Cu₂GeS₂Te [Imm2, orthorhombic], -1% uniaxial strain along [010]; SevenNet-l3i5 (machine-learned potential) (remark: without LO-TO splitting); highest zone-center phonon: 325 cm-1
MgPt₃Se₈ [R3̄m, rhombohedral]; rVV10 (remark: without LO-TO splitting); highest zone-center phonon: 246 cm-1